First-principles data

1. ordered In₀.₂₅Ga₀.₂₅Al₀.₅N (I4̄): DFT-PBEsol calculated smallest direct gap 2.043 eV
2. ordered Si$_{2.5}$Ge$_{0.5}$C$_{2}$ (No. 8): PET-OMat-S (machine-learned potential) bulk modulus 157 GPa
3. AgCu$_{2}$Sn (No. 160), at 8 gigapascals: DFT-PBEsol volume 14.6 Å³/atom
4. HfNBr, sheet: DFT (LDA) ionization energy 6.22 eV
5. Ir$_{3}$PtNiSi$_{5}$ (No. 99): PET-OMat-S (machine-learned potential) (remark: without LO-TO splitting) top optical phonon 412 cm-1
6. Ni$_{2}$H (No. 166): DFT-PBE net moment 0.15 μB/atom
7. TiMoO₄F₂ (Pmmm), under 2 GPa: DFT-PBE (remark: doubtful) density of states within about 0.2 eV of the Fermi level 0.232 states/eV per atom
8. K2AgI3 (P-3m1): PET-MAD-S 1.6 (machine-learned potential) lowest optical phonon at the zone centre (negative if imaginary) 28.26 cm⁻¹
9. NiPd (No. 99): MACE-MPA-0 (machine-learned potential) volume 13.3 Å³/atom
10. Pt2Sn3 (P63/mmc): DFT-PBE density of states within about 0.2 eV of the Fermi level 0.324 states/eV per atom
11. ordered Ta$_{1.5}$Nb$_{0.5}$S$_{5}$ (No. 99), at 1 gigapascals: DFT-PBEsol density of states within about 0.4 eV of the Fermi level 0.448 states/eV per atom
12. Sn2GeSeTe2 (P3m1): PET-OMat-S (machine-learned potential) shear modulus (Hill average) 16.01 GPa, Young's modulus (Hill average) 40.54 GPa, elastic constant C11 62.18 GPa, elastic constant C12 18.62 GPa, elastic constant C13 19.97 GPa, elastic constant C33 31.82 GPa
13. EuRh4B (P6/mmm): PBE+U lattice constant a 5.491 Å, lattice constant c 7.276 Å
14. NiFe (No. 166), -0.5% strain applied along the [0001] axis: DFT-PBEsol mean transverse strain 0.107 %
15. TeSe (No. 154), (0001) plane strained biaxially by +0.8%: PBE+D3(BJ) calculated band gap 0.18 eV; vs expt.: unstrained Se0.5Te0.5 (alloy, P3121): optical gap = 0.75 eV (approximate, nominal composition, optical absorption)
16. Mg2GeSiN4 (Pc): PBE0 calculated smallest direct gap 5.993 eV
17. zincblende CdS (No. 216): DFT-PBEsol density 4.835 g/cm³, mean distance to the nearest neighbour 2.526 Å, lattice constant a 5.833 Å, mean distance from the Cd site to its 4 nearest neighbours 2.526 Å; vs expt.: density = 4.82 g/cm³ (cubic), a = 5.82 Å (zincblende, synthetic)
18. Dy$_{3}$Co$_{2}$Si$_{3}$ (No. 63): DFT-PBE energy of formation -0.74 eV/atom
19. Fe$_{3}$CoPtNi (No. 156): DFT (LDA) (remark: doubtful) density of states within about 0.2 eV of the Fermi level 1.165 states/eV per atom, spin polarisation near the Fermi level 10.89 %
20. Cs$_{2}$InSbBr$_{6}$ (No. 225), (111) plane strained biaxially by -3%: DFT-r2SCAN energy relative to the unstrained cell 4.367 meV/atom, mean in-plane stress, positive in tension -0.585 GPa
21. ordered CdSe$_{0.5}$Te$_{0.5}$ (No. 31), applied [001]–[100] shear of +6.75%: DFT-r2SCAN energy relative to the unstrained cell 5.465 meV/atom, shear stress 0.807 GPa
22. Ag (No. 166), -3% strain applied along the [1$\bar{1}$00] axis: DFT (LDA) (remark: doubtful) energy relative to the unstrained cell 6.002 meV/atom
23. CsRbZrF$_{6}$ (No. 164), P$\bar{3}$m1-ordered, unlike-pair fraction 0%: PET-MAD-S 1.6 (machine-learned potential) volume 18.4 Å³/atom
24. RuMoN2 (R-3m): DFT-PBEsol volume 9.6 Å³/atom
25. Co$_{2}$AgPd (No. 10), +1% strain applied along the [001] axis: WC net moment 0.95 μB/atom
26. SnSiGe2 (P-4m2), -2% uniaxial strain along [100]: PET-MAD-S 1.6 (machine-learned potential) (remark: without LO-TO splitting) top optical phonon 375 cm-1
27. K4Na2Co2O5 (P42/mnm): PBE+U volume 19.3 Å³/atom
28. MnFeNi$_{6}$ (No. 123), (100) plane strained biaxially by +1.5%: DFT-PBEsol density of states within about 0.2 eV of the Fermi level 0.760 states/eV per atom, spin polarisation near the Fermi level -36.05 %, largest spin moment on one atom 3.234 μB, energy relative to the unstrained cell 3.968 meV/atom, mean in-plane stress, positive in tension 3.776 GPa
29. TlAlSe2 (I4/mcm), +0.75% biaxial strain in the (100) plane: PET-MAD-S 1.6 (machine-learned potential) energy relative to the unstrained cell 0.701 meV/atom, mean in-plane stress, positive in tension 0.546 GPa
30. Ca2ZrNbO6 (I4/m): DFT-PBE density of states at the Fermi level 0.277 states/eV per atom
31. YPb$_{3}$ (No. 221): MACE-MPA-0 (machine-learned potential) shear modulus (Hill average) 12.44 GPa, Young's modulus (Hill average) 34.37 GPa, elastic constant C11 58.16 GPa, elastic constant C12 43.27 GPa, elastic constant C44 17.55 GPa, Poisson's ratio (Hill average) 0.381
32. Li$_{2}$CoMnO$_{4}$ (No. 119): WC density of states within about 0.2 eV of the Fermi level 0.220 states/eV per atom, spin polarisation near the Fermi level 19.03 %, largest spin moment on one atom 2.962 μB